Simulation summary

1. unsupported 6-cation-layer (100) slab cleaved from ferroelectric o-ZrO2 (Pca21), c as polar axis, both surfaces N-substituted, each with 1 × 2 N replacing 1 × 3 O per 26 Å²: PBEsol on r2SCAN+rVV10 geometries (remark: not checked against measurements; the bare film is only metastable) formation energy from the clean slab per 2 N substituted for 3 O (NH3 consumed, H2O released, negative if exothermic) 4.755 eV
2. freestanding HfO2 membrane with (112) faces and 8 cation layers, derived from the tetragonal P42/nmc polymorph, indexed with a = 3.6 Å, b = 3.6 Å, c = 5.2 Å, coverage of 1 NH3 per 36 Å² on each surface: LDA on r2SCAN+rVV10 geometries (remark: not checked against measurements; the bare film is only metastable; it may have no barrier to the lower form; only metastable) ΔE_ads per NH3 vs. the bare slab (exothermic if negative) -1.925 eV
3. unsupported 6-cation-layer (010) slab cleaved from ferroelectric o-Hf0.5Zr0.5O2 (Pca21), polarization along the c axis, alternating Hf/Zr layers, coverage of 1 H2O per 27 Å² on each surface: r2SCAN+rVV10 (remark: this method missed its lab check; the bare film is only metastable) ΔE_ads per H2O vs. the bare slab (exothermic if negative) -2.040 eV